Calculated properties

* ordered WS0.25Se1.75 [P3m1]: rev-vdW-DF2 volume 20.3 Å³/atom
* Ge3Si2C [P3m1], -1% biaxial strain in the (0001) plane: GFN1-xTB (tight binding) density of states within about 0.2 eV of the Fermi level 0.096 states/eV per atom, energy relative to the unstrained cell 2.000 meV/atom, mean in-plane stress, positive in tension -1.620 GPa
* IrCo2Ag [P4/mmm]: vdW-DF-cx net moment 1.10 μB/atom
* Ge2Ga2Te5 [P-3m1], +2% biaxial strain in (0001), no Poisson relaxation: LDA mean in-plane stress, positive in tension 2.137 GPa
* PbZrO3 [Amm2], +1.6% biaxial strain in (001), no Poisson relaxation: HSE06@PBE calculated smallest direct gap 3.970 eV
* hcp Ag [P63/mmc], +3% isotropic strain within the (0001) plane: r²SCAN density of states within about 0.2 eV of the Fermi level 0.272 states/eV per atom, mean Fermi velocity 13.91 10⁵ m/s, mean in-plane stress, positive in tension 4.638 GPa
* Fe2SbPSe6, 2D form: r2SCAN+rVV10 net moment 0.20 μB/atom
* CdZnSSe [R3m]: PBE density 4.860 g/cm³, mean distance to the nearest neighbour 2.437 Å, lattice constant a 4.115 Å, lattice constant c 20.19 Å, mean distance from the Zn site to its 4 nearest neighbours 2.468 Å
* V2CP [P4/mmm]: PET-MAD-S 1.6 (machine-learned potential) volume 11.5 Å³/atom
* Hf4ZnSn [C2/m], -3% isotropic strain within the (001) plane: PBEsol calculated band gap 0.00 eV
* CoPSe3 [R-3], at 4 gigapascals: r2SCAN+rVV10 lattice constant a 6.113 Å, lattice constant c 17.04 Å, density 5.903 g/cm³, mean distance to the nearest neighbour 2.311 Å, shortest distance from P to its first shell of neighbours 2.223 Å, longest distance from P to its first shell of neighbours 2.320 Å
* Ge2As2Te5 [P-3m1], -3% isotropic strain within the (0001) plane: LDA energy relative to the unstrained cell 15.06 meV/atom, mean in-plane stress, positive in tension -2.616 GPa
* SnO [Pmn21]: LDA (remark: doubtful: it relaxed to a cell whose proportions differ from the given one's by over 8%) energy of formation -1.40 eV/atom; vs experiment: SnO (P4/nmm): formation enthalpy -68.4 kcal/mol (single crystal, 298 K)
* MnFe4Pd11 [Cm]: PBE density of states within about 0.4 eV of the Fermi level 0.861 states/eV per atom, spin polarisation near the Fermi level -42.92 %, largest spin moment on one atom 3.741 μB
* cubic MgPb2TeO6: r²SCAN lattice constant a 7.985 Å, density 8.640 g/cm³, mean distance to the nearest neighbour 2.117 Å; vs experiment: a = 7.984 Å (cubic)
* SnGe4SeTe4 [Cm]: PET-OMAD-S (machine-learned potential) energy of formation -0.16 eV/atom
* ordered AlSb0.75P0.25 [P-43m], -1% isotropic strain within the (001) plane: PET-OMat-S+D3(BJ) (machine-learned potential) energy relative to the unstrained cell 1.468 meV/atom, mean in-plane stress, positive in tension -0.891 GPa
* NbW2Mo [Pm], uniaxial [100] strain of -0.75%: r²SCAN density of states within about 0.2 eV of the Fermi level 0.391 states/eV per atom, mean Fermi velocity 7.810 10⁵ m/s, energy relative to the unstrained cell 0.735 meV/atom, uniaxial stress, positive in tension -2.060 GPa
* stannite Cu2CdSnSe4, at 4 gigapascals: r²SCAN lattice constant a 5.749 Å, lattice constant c 11.23 Å, density 6.029 g/cm³, mean distance to the nearest neighbour 2.424 Å, shortest distance from Se to its first shell of neighbours 2.372 Å, longest distance from Se to its first shell of neighbours 2.613 Å; vs experiment: Cu2CdSnSe4 (tetragonal, I-42m) at ambient pressure: a = 5.834 Å, density 5.75 g/cm³ (experimental)
* NbW3O8 [Cmmm], uniaxial [001] strain of +4.5%: PBEsol lattice constant c 5.758 Å
* TaSbS5 [I4mm]: PBE volume 37.5 Å³/atom
* Li8HfO6 [R-3], +3% isotropic strain within the (0001) plane: PBEsol energy relative to the unstrained cell 9.592 meV/atom, mean in-plane stress, positive in tension 5.609 GPa
* Ga4N3P [P3m1]: PET-OMat-S (machine-learned potential) volume 13.7 Å³/atom
* R8 Si: PBE (remark: doubtful) shear modulus (Hill average) 61.04 GPa, Young's modulus (Hill average) 146.2 GPa, Poisson's ratio (Hill average) 0.197, Vickers hardness (empirical estimate) 9.216 GPa, longitudinal speed of sound in a polycrystal 7.948 km/s, transverse speed of sound in a polycrystal 4.881 km/s; vs experiment: Si (Fd-3m): shear modulus 66.2 GPa, Young's modulus 163 GPa, microindentation hardness 1150 kgf/mm², or 11.28 GPa, longitudinal speed of sound 8490 m/s (typical value), transverse speed of sound 5.41 km/s; Si (phase not stated): Poisson's ratio 0.22 (single crystal, listed for {111} silicon)
* AgGeF6 [P-1]: WC (remark: without LO-TO splitting) top optical phonon 626 cm-1
* Ca2ZrTiO6 [P4/mmm]: LDA+U (remark: doubtful) hole mass (harmonic mean over directions) 1.228 m_e
* RuPBr [P-6m2], at 1 gigapascals: rVV10 net moment 0.60 μB/atom
* CdZn3S2Se2 [R3m], +2.4% biaxial strain in the (11-20) plane: r²SCAN static permittivity 9.8
* TaMoCo4Ni2 [Amm2], +1.6% isotropic strain within the (010) plane: LDA lattice constant a 4.114 Å, lattice constant b 5.033 Å, lattice constant c 8.771 Å, density 11.52 g/cm³, mean distance to the nearest neighbour 2.440 Å, shortest distance from Ni to its first shell of neighbours 2.420 Å
* RbAl3C5 [Amm2]: PBE volume 22.0 Å³/atom
* cubic perovskite PbMoO3 [Pm-3m]: r²SCAN (remark: without LO-TO splitting) top optical phonon 567 cm-1
* SnPtSe4 [C2/m], +2.4% isotropic strain within the (100) plane: PBE+D3(BJ) density of states within about 0.2 eV of the Fermi level 0.199 states/eV per atom, energy relative to the unstrained cell 8.840 meV/atom, mean in-plane stress, positive in tension 2.535 GPa